Simulation summary

PET-OMAD-S (machine-learned potential) run on Cs2BrI [P4/mmm] finished: wavenumber of the lowest-lying optical phonon at the Brillouin zone centre (negative if imaginary) = 20.90 cm^-1
DFT (PBE) run on ZrO2 [Pbcn] finished: wavenumber of the lowest-lying optical phonon at the Brillouin zone centre (negative if imaginary) = 123.7 cm^-1